At the PET-OMat-S (machine-learned potential) level, SrBaRhO4 [I4mm] (+1.2% biaxial strain in the (001) plane) shows an E_strain of 2.663 meV per atom and a mean in-plane stress (negative in compression) of 2.284 GPa. At the PBE+D4 level, zinc-blende boron nitride (+1% biaxial strain in the (001) plane) shows an E_strain of 3.064 meV per atom and a mean in-plane stress (negative in compression) of 8.646 GPa.